First-principles data

We ran DFT (r2SCAN) on Li2ZrSe3 (space group C2/m) and found that its elastic constant (C44) is 21.3 GPa, its elastic constant (C55) is 22.0 GPa, its elastic constant (C66) is 32.5 GPa, its elastic constant (C15) is 1.4 GPa, its elastic constant (C25) is -0.7 GPa and its elastic constant (C35) is -0.4 GPa.

We ran DFT (r2SCAN) on Al17La2 (space group R-3m) and found that its elastic constant (C11) is 124 GPa, its elastic constant (C12) is 59.9 GPa, its elastic constant (C13) is 55.5 GPa, its elastic constant (C33) is 139 GPa, its elastic constant (C44) is 26.5 GPa and its elastic constant (C14) is 0.9 GPa.

When Y3Mg3Cu2Au (space group P-62m) is calculated with DFT (r2SCAN), the elastic constant (C11) is 89.8 GPa, the elastic constant (C12) is 50.8 GPa, the elastic constant (C13) is 59.4 GPa, the elastic constant (C33) is 82.3 GPa and the elastic constant (C44) is 37.3 GPa.

We ran DFT (r2SCAN) on In6Mg5 (space group P-1) and found that its elastic constant (C45) is 0.1 GPa, its elastic constant (C46) is -4.9 GPa and its elastic constant (C56) is -0.8 GPa.